DFT results

Crystal  Space group  Theory  Result
CrNbO4  C2/m, no. 12  r2SCAN+U  F_vib including zero-point energy at 50 K 75 meV/atom; F_vib including zero-point energy at 100 K 75 meV/atom; F_vib including zero-point energy at 200 K 68 meV/atom; F_vib including zero-point energy at 298 K 55 meV/atom; F_vib including zero-point energy at 600 K -19 meV/atom; F_vib including zero-point energy at 1000 K -173 meV/atom
Li8NbO6  P-1, no. 2  r2SCAN meta-GGA  energy above the ground-state hull 57 meV/atom; cohesive energy of the solid 4.59 eV/atom; density 3.13 g cm⁻³